First-principles data

compound & symmetry & system & functional & result \\
\hline
mercury beryllium telluride (HgBeTe2) & I-42d & H_i & the study of a defect (r²SCAN+rVV10, against HSE06's band edges) & defect formation energy E$_f$ (E$_F$ at midgap, most favorable chemical potentials) 2.04 eV \\
MgAs$_4$ & P4$_1$2$_1$2 & hydrogen interstitial defect & the study of a defect (r²SCAN+rVV10, against HSE06's band edges) & defect formation energy E$_f$ (E$_F$ at midgap, most favorable chemical potentials) 1.57 eV \\
In4Sb2S9 & P-3c1 & interstitial H & the study of a defect (r²SCAN, against HSE06's band edges) & defect formation energy E$_f$ (E$_F$ at midgap, most favorable chemical potentials) 1.00 eV \\
Rb$_2$BeSiO$_4$ & F$\bar{4}$3m & barium replacing rubidium & the study of a defect (r²SCAN, against HSE06's band edges, with one trapped carrier's self-interaction removed) & defect formation energy E$_f$ (E$_F$ at midgap, most favorable chemical potentials) 0.45 eV \\
GaAlO$_3$ & R$\bar{3}$ & neon interstitial defect & the study of a defect (r²SCAN, against HSE06's band edges) & defect formation energy E$_f$ (E$_F$ at midgap, most favorable chemical potentials) 4.33 eV; interstitial formation energy at mid-gap (elemental reference) 4.33 eV \\
GaAl$_2$BO$_6$ & Pnma & gold interstitial defect & the study of a defect (r²SCAN, against HSE06's band edges) & defect formation energy E$_f$ (E$_F$ at midgap, most favorable chemical potentials) 8.11 eV; formation energy of interstitial Au at mid-gap, referenced to elemental Au 8.11 eV \\
BeTe & P6$_3$mc & antimony replacing tellurium & the study of a defect (r²SCAN+rVV10, against HSE06's band edges, with one trapped carrier's self-interaction removed) & defect formation energy E$_f$ (E$_F$ at midgap, most favorable chemical potentials) 0.26 eV \\
K3Na2In4I9 & I4/mmm & In vacancy & the study of a defect (r²SCAN+rVV10, against HSE06's band edges, with one trapped carrier's self-interaction removed) & defect formation energy E$_f$ (E$_F$ at midgap, most favorable chemical potentials) -0.35 eV \\